Calculations on Tm2Fe12Co5 (#166) with DFT (PBE) yield a lattice parameter a of 8.374 Å and a lattice parameter c of 12.36 Å.

With r2SCAN meta-GGA, we obtain for H2Mg2SiO5 (#44) a ρ_calc of 2.291 g/cm³, a ⟨dNN⟩ of 1.460 Å, a lattice parameter a of 8.470 Å, a b-axis lattice constant of 10.73 Å, a lattice parameter c of 5.065 Å and a ⟨dNN⟩ (Mg site, 4-fold coordination) of 1.953 Å.

With DFT (PBEsol), we obtain for BaPbZr2O6 (Cmcm) a me* of 0.62 mₑ.

With DFT (PBE), we obtain for HfTa5C6 (#12) a formation energy from the elements of -0.73 eV/atom.